According to r2SCAN + transition-state theory with a kT/h prefactor, O-vacancy defect near the interface of an amorphous SiO₂ film on amorphous InGaZnO₄ (5.5 Å into the amorphous SiO2 from interface 1, total charge 0, reaction: Si-Si + H2 → Si-H + H-Si) (remark: one path at one site in one model; may include a change elsewhere in the stack; not checked against measurements) has a lg(kf/s⁻¹), ZPE-corrected, at 125 °C of -16.1, a lg(kf/s⁻¹), ZPE-corrected, at 400 °C of -4.0, a common logarithm of the zero-point-corrected back-reaction rate in s⁻¹ at 125 °C of -19.2 and a common logarithm of the zero-point-corrected back-reaction rate in s⁻¹ at 400 °C of -5.8. According to r2SCAN + transition-state theory with a kT/h prefactor, a regular O atom near the interface of amorphous SiO2 on β-Ga2O3(-201) (1.3 Å into the amorphous SiO2 from interface 2, total charge +1, reaction: among the atoms of O-H, a step that breaks Ga-O, Ga-O and O-H and forms O-H) (remark: one path at one site in one model; a more direct path may be much lower; not checked against measurements) has a lg(kf/s⁻¹), ZPE-corrected, at 125 °C of 5.1 and a lg(kf/s⁻¹), ZPE-corrected, at 400 °C of 8.5. At the HSE06 + transition-state theory with a kT/h prefactor level, an O vacancy near the interface of amorphous ZrO2 on amorphous SiO2 (1.2 Å into the amorphous ZrO2 from interface 1, total charge +1, reaction: H in the O vacancy → the vacancy + H on a nearby anion) (remark: one path at one site in one model; an end point may not be fully relaxed; more than one step, with one saddle converged; not checked against measurements) shows a lg(kf/s⁻¹), ZPE-corrected, at 125 °C of -20.0 and a lg(kf/s⁻¹), ZPE-corrected, at 400 °C of -6.3. According to r2SCAN + transition-state theory with a kT/h prefactor, an O vacancy near the interface of SiO2 on relaxed Si0.25Ge0.75(001) (0.1 Å into the Si0.25Ge0.75 from interface 1, total charge 0, reaction: Si-Si + H2O → Si-OH + H-Si) (remark: one path at one site in one model; not checked against measurements) has a lg(kf/s⁻¹), ZPE-corrected, at 125 °C of -11.2, a lg(kf/s⁻¹), ZPE-corrected, at 400 °C of -1.1, a common logarithm of the zero-point-corrected back-reaction rate in s⁻¹ at 125 °C of -9.2 and a common logarithm of the zero-point-corrected back-reaction rate in s⁻¹ at 400 °C of 0.1. At the RPBE + transition-state theory with a kT/h prefactor level, the •Ge≡O3 defect near the GeO₂/Ge(001) interface (3.7 Å into the amorphous GeO2 from interface 2, total charge 0, reaction: Ge-H + H′2 → Ge-H′ + HH′) (remark: one path at one site in one model; not checked against measurements) shows a lg(kf/s⁻¹), ZPE-corrected, at 125 °C of -29.4 and a lg(kf/s⁻¹), ZPE-corrected, at 400 °C of -11.9. According to HISS + transition-state theory with a kT/h prefactor, regular Ga-O bond near the a-Al₂O₃/a-InGaZn₄O₇ interface (0.3 Å into the amorphous InGaZn4O7 from interface 1, total charge 0, reaction: Ga-O + H2 → Ga-H + H-O) (remark: one path at one site in one model; an end point may not be fully relaxed; not checked against measurements) has a lg(kf/s⁻¹), ZPE-corrected, at 125 °C of -1.2 and a lg(kf/s⁻¹), ZPE-corrected, at 400 °C of 4.8. At the HISS + transition-state theory with a kT/h prefactor level, a regular Al-O bond near the interface of Al2O3 on Al0.25Ga0.75N(0001) (1.6 Å into the amorphous Al2O3 from interface 1, the Ga face, (0001), of Al0.25Ga0.75N against Al2O3, total charge 0, reaction: among the atoms of Al-O + HF, a step that breaks O-Al, Al-F, O-H and Al-F and forms O-H, O-Al, Al-F and Al-F) (remark: one path at one site in one model; a more direct path may be much lower; not checked against measurements) shows a lg(kf/s⁻¹), ZPE-corrected, at 125 °C of -17.8, a lg(kf/s⁻¹), ZPE-corrected, at 400 °C of -5.0, a common logarithm of the zero-point-corrected back-reaction rate in s⁻¹ at 125 °C of 8.5 and a common logarithm of the zero-point-corrected back-reaction rate in s⁻¹ at 400 °C of 10.5. According to HISS + transition-state theory with a kT/h prefactor, ordinary oxygen site in the vicinity of the interface of amorphous Al₂O₃ on amorphous In₃GaZn₂O₈ (0.4 Å into the amorphous Al2O3 from interface 2, total charge +1, reaction: O-H → H on another O, sought towards the channel's middle) (remark: one path at one site in one model; not checked against measurements) has a lg(kf/s⁻¹), ZPE-corrected, at 125 °C of 5.3, a lg(kf/s⁻¹), ZPE-corrected, at 400 °C of 8.6, a common logarithm of the zero-point-corrected back-reaction rate in s⁻¹ at 125 °C of -1.8 and a common logarithm of the zero-point-corrected back-reaction rate in s⁻¹ at 400 °C of 4.4. At the r2SCAN+rVV10 + transition-state theory with a kT/h prefactor level, a regular Si-N bond near the interface of nitrided SiO2 on Si(001) (1.5 Å into the amorphous SiO2 from interface 1, total charge 0, reaction: Si-N + HF → Si-F + H-N) (remark: one path at one site in one model; may include a change elsewhere in the stack; not checked against measurements) shows a lg(kf/s⁻¹), ZPE-corrected, at 125 °C of 4.7, a lg(kf/s⁻¹), ZPE-corrected, at 400 °C of 8.3, a common logarithm of the zero-point-corrected back-reaction rate in s⁻¹ at 125 °C of -3.4 and a common logarithm of the zero-point-corrected back-reaction rate in s⁻¹ at 400 °C of 3.5. At the RPBE + transition-state theory with a kT/h prefactor level, regular Hf-O bond near the a-HfO₂/a-SiO₂ interface (2.1 Å into the amorphous HfO2 from interface 1, total charge 0, reaction: among the atoms of Hf-O + NH3, a step that breaks Hf-O, Hf-O, Hf-O, Hf-O, Hf-O, Hf-O, Hf-O and N-H and forms Hf-O, Hf-N, Hf-O and O-H) (remark: one path at one site in one model; a more direct path may be much lower; an end point may not be fully relaxed; more than one step, with one saddle converged; not checked against measurements) shows a lg(kf/s⁻¹), ZPE-corrected, at 125 °C of -18.9 and a lg(kf/s⁻¹), ZPE-corrected, at 400 °C of -5.7. According to RPBE + transition-state theory with a kT/h prefactor, a Si DB backed by three C atoms near the 4H-SiC(112̄0)/SiO₂ interface (0.8 Å into the 4H-SiC from interface 1, total charge 0, reaction: Si• + H2 → Si-H + H) (remark: one path at one site in one model; the same calculation in HSE06 missed its lab check) has a lg(kf/s⁻¹), ZPE-corrected, at 125 °C of 4.5 and a lg(kf/s⁻¹), ZPE-corrected, at 400 °C of 8.2. At the HSE06 + transition-state theory with a kT/h prefactor level, O-vacancy defect near the interface of an amorphous HfO₂ film on amorphous InGaZn₄O₇ (0.9 Å into the amorphous InGaZn4O7 from interface 2, total charge 0, reaction: the O vacancy + H2 → 2 H on its cations) (remark: one path at one site in one model; an end point may not be fully relaxed; more than one step, with one saddle converged; not checked against measurements) shows a lg(kf/s⁻¹), ZPE-corrected, at 125 °C of 9.1, a lg(kf/s⁻¹), ZPE-corrected, at 400 °C of 10.9, a common logarithm of the zero-point-corrected back-reaction rate in s⁻¹ at 125 °C of 3.2 and a common logarithm of the zero-point-corrected back-reaction rate in s⁻¹ at 400 °C of 7.4. According to RPBE + transition-state theory with a kT/h prefactor, a near-interface O dangling bond back-bonded to three Hf for amorphous HfO₂ on monolayer WS₂ (1.4 Å into the amorphous HfO2 from interface 2, total charge 0, reaction: O-H + H′2 → O-H′ + HH′) (remark: one path at one site in one model; more than one step, with one saddle converged; not checked against measurements) has a lg(kf/s⁻¹), ZPE-corrected, at 125 °C of 1.0, a lg(kf/s⁻¹), ZPE-corrected, at 400 °C of 6.1, a common logarithm of the zero-point-corrected back-reaction rate in s⁻¹ at 125 °C of 1.2 and a common logarithm of the zero-point-corrected back-reaction rate in s⁻¹ at 400 °C of 6.2. According to HSE06 + transition-state theory with a kT/h prefactor, a trivalent silicon center bonded to one Si and two O atoms near the interface in SiO₂-covered Si₀.₇₅Ge₀.₂₅(110) strained to match Si (1.4 Å into the amorphous SiO2 from interface 1, total charge 0, reaction: Si-H → bare Si + H in a nearby bond) (remark: one path at one site in one model; the bonds that change differ from those named; a lower spin state wasn't relaxed; this method missed its lab check) has a lg(kf/s⁻¹), ZPE-corrected, at 125 °C of -25.8, a lg(kf/s⁻¹), ZPE-corrected, at 400 °C of -9.8, a common logarithm of the zero-point-corrected back-reaction rate in s⁻¹ at 125 °C of 4.9 and a common logarithm of the zero-point-corrected back-reaction rate in s⁻¹ at 400 °C of 8.4. At the HSE06 + transition-state theory with a kT/h prefactor level, an O vacancy near the interface of amorphous HfO2 on amorphous In3GaZn2O8 (0.1 Å into the amorphous HfO2 from interface 1, total charge +2, reaction: H in the O vacancy + H on a nearby anion → the vacancy + H2) (remark: one path at one site in one model; not checked against measurements) shows a lg(kf/s⁻¹), ZPE-corrected, at 125 °C of 7.0 and a lg(kf/s⁻¹), ZPE-corrected, at 400 °C of 9.6. According to HISS + transition-state theory with a kT/h prefactor, a threefold-coordinated Ge atom with one dangling bond and three Ge neighbours, near the interface between SiO₂ and Ge(001) (1.1 Å into the Ge from interface 2, total charge 0, reaction: Ge• + H2 → Ge-H + H) (remark: one path at one site in one model; not checked against measurements) has a lg(kf/s⁻¹), ZPE-corrected, at 125 °C of -3.6 and a lg(kf/s⁻¹), ZPE-corrected, at 400 °C of 3.4. At the HSE06 + transition-state theory with a kT/h prefactor level, an N dangling bond (backed by two Si) near the interface of Si3N4 on the polar faces of GaN (3.3 Å into the amorphous Si3N4 from interface 2, the N face, (000-1), of GaN against Si3N4, total charge 0, reaction: N• + H2 → N-H + H) (remark: one path at one site in one model; the released atom ends up bonded, not free; more than one step, with one saddle converged; not checked against measurements) shows a lg(kf/s⁻¹), ZPE-corrected, at 125 °C of 9.1 and a lg(kf/s⁻¹), ZPE-corrected, at 400 °C of 10.9. According to r2SCAN + transition-state theory with a kT/h prefactor, O-vacancy defect near the interface of an amorphous HfO₂ film on amorphous In₂O₃ (0.6 Å into the amorphous In2O3 from interface 1, total charge +2, reaction: H in the O vacancy + H on a nearby anion → the vacancy + H2) (remark: one path at one site in one model; the reactants have a lower arrangement; not checked against measurements) has a lg(kf/s⁻¹), ZPE-corrected, at 125 °C of 5.7 and a lg(kf/s⁻¹), ZPE-corrected, at 400 °C of 8.8. At the HISS + transition-state theory with a kT/h prefactor level, O-vacancy defect near the interface of an amorphous Al₂O₃ film on amorphous InGa₃Zn₂O₈ (2.6 Å into the amorphous InGa3Zn2O8 from interface 1, total charge +2, reaction: H in the O vacancy + H on a nearby anion → the vacancy + H2) (remark: one path at one site in one model; may include a change elsewhere in the stack; not checked against measurements) shows a lg(kf/s⁻¹), ZPE-corrected, at 125 °C of 1.2, a lg(kf/s⁻¹), ZPE-corrected, at 400 °C of 6.2, a common logarithm of the zero-point-corrected back-reaction rate in s⁻¹ at 125 °C of 11.0 and a common logarithm of the zero-point-corrected back-reaction rate in s⁻¹ at 400 °C of 12.0. According to r2SCAN + transition-state theory with a kT/h prefactor, a •As≡Ga3 center near the interface of HfO₂ on GaAs(110) (1.2 Å into the GaAs from interface 2, the lower (110) face of GaAs against HfO2, total charge 0, reaction: As• + H2 → As-H + H) (remark: one path at one site in one model; the released atom ends up bonded, not free; not checked against measurements) has a lg(kf/s⁻¹), ZPE-corrected, at 125 °C of 4.7, a lg(kf/s⁻¹), ZPE-corrected, at 400 °C of 8.3, a common logarithm of the zero-point-corrected back-reaction rate in s⁻¹ at 125 °C of 4.5 and a common logarithm of the zero-point-corrected back-reaction rate in s⁻¹ at 400 °C of 8.1. According to HISS + transition-state theory with a kT/h prefactor, a regular Si-O bond near the interface of SiO2 on the polar faces of GaN (1.3 Å into the amorphous SiO2 from interface 1, the Ga face, (0001), of GaN against SiO2, total charge 0, reaction: Si-O + H2O → Si-OH + H-O) (remark: one path at one site in one model; an end point may not be fully relaxed; more than one step, with one saddle converged; not checked against measurements) has a lg(kf/s⁻¹), ZPE-corrected, at 125 °C of -15.2 and a lg(kf/s⁻¹), ZPE-corrected, at 400 °C of -3.5. According to RPBE + transition-state theory with a kT/h prefactor, an O vacancy near the interface of a Hf₀.₅Zr₀.₅O₂ and SiO₂ bilayer on Si(001), Hf₀.₅Zr₀.₅O₂ outermost (0.1 Å into the amorphous SiO2 from interface 2, the first interface of SiO2 with Hf0.5Zr0.5O2, total charge 0, reaction: the O vacancy + H2 → 2 H on its cations) (remark: one path at one site in one model; not checked against measurements) has a lg(kf/s⁻¹), ZPE-corrected, at 125 °C of 10.2, a lg(kf/s⁻¹), ZPE-corrected, at 400 °C of 11.6, a common logarithm of the zero-point-corrected back-reaction rate in s⁻¹ at 125 °C of -16.2 and a common logarithm of the zero-point-corrected back-reaction rate in s⁻¹ at 400 °C of -4.1. At the RPBE + transition-state theory with a kT/h prefactor level, an O vacancy near the interface of HfO2/SiO2 on Si(110) (0.5 Å into the amorphous SiO2 from interface 1, the upper (110) face of Si against SiO2, total charge 0, reaction: Si-Si + H2 → Si-H + H-Si) (remark: one path at one site in one model; not checked against measurements) shows a lg(kf/s⁻¹), ZPE-corrected, at 125 °C of -0.2, a lg(kf/s⁻¹), ZPE-corrected, at 400 °C of 5.4, a common logarithm of the zero-point-corrected back-reaction rate in s⁻¹ at 125 °C of -8.3 and a common logarithm of the zero-point-corrected back-reaction rate in s⁻¹ at 400 °C of 0.6. According to r2SCAN + transition-state theory with a kT/h prefactor, ordinary oxygen site in the vicinity of the interface of amorphous Al₂O₃ on amorphous InGaZnO₄ (3.8 Å into the amorphous InGaZnO4 from interface 1, total charge +1, reaction: O-H → H on another O, sought towards the channel's middle) (remark: one path at one site in one model; the reactants have a lower arrangement; not checked against measurements) has a lg(kf/s⁻¹), ZPE-corrected, at 125 °C of 8.4 and a lg(kf/s⁻¹), ZPE-corrected, at 400 °C of 10.5. According to HSE06+D3(BJ) + transition-state theory with a kT/h prefactor, V_O near the a-HfO₂/1L-WSe₂ interface (2.5 Å into the amorphous HfO2 from interface 1, total charge +1, reaction: H in the O vacancy → the vacancy + H on a nearby anion) (remark: one path at one site in one model; not checked against measurements) has a lg(kf/s⁻¹), ZPE-corrected, at 125 °C of -14.7 and a lg(kf/s⁻¹), ZPE-corrected, at 400 °C of -3.2. At the HSE06 + transition-state theory with a kT/h prefactor level, an oxygen vacancy (V_O) in the vicinity of the β-Ga₂O₃(2̄01)/amorphous Al₂O₃ interface (1.1 Å into the β-Ga2O3 from interface 1, total charge +1, reaction: H in the O vacancy → the vacancy + H on a nearby anion) (remark: one path at one site in one model; not checked against measurements) shows a lg(kf/s⁻¹), ZPE-corrected, at 125 °C of -5.6 and a lg(kf/s⁻¹), ZPE-corrected, at 400 °C of 2.2. According to r2SCAN + transition-state theory with a kT/h prefactor, three-coordinated Si bonded to one Ge, one O and one Si near the interface of HfO₂/SiO₂ on Si₀.₇₅Ge₀.₂₅(001) biaxially strained to Si (0.6 Å into the Si0.75Ge0.25 from interface 1, the upper (001) face of Si0.75Ge0.25 against SiO2, total charge 0, reaction: Si-H → bare Si + H in a nearby bond) (remark: one path at one site in one model; the same calculation in HSE06 missed its lab check) has a lg(kf/s⁻¹), ZPE-corrected, at 125 °C of -25.6, a lg(kf/s⁻¹), ZPE-corrected, at 400 °C of -9.6, a common logarithm of the zero-point-corrected back-reaction rate in s⁻¹ at 125 °C of 3.2 and a common logarithm of the zero-point-corrected back-reaction rate in s⁻¹ at 400 °C of 7.4. According to HSE06 + transition-state theory with a kT/h prefactor, a dangling bond on a Ga atom back-bonded to two As and one O, near the interface between Al₂O₃ and GaAs(001) terminated by Ga (0.5 Å into the GaAs from interface 2, the lower cation-terminated (001) face of GaAs against Al2O3, total charge 0, reaction: Ga-H → bare Ga + H in a nearby bond) (remark: one path at one site in one model; not checked against measurements) has a lg(kf/s⁻¹), ZPE-corrected, at 125 °C of -18.6, a lg(kf/s⁻¹), ZPE-corrected, at 400 °C of -5.5, a common logarithm of the zero-point-corrected back-reaction rate in s⁻¹ at 125 °C of 10.6 and a common logarithm of the zero-point-corrected back-reaction rate in s⁻¹ at 400 °C of 11.8.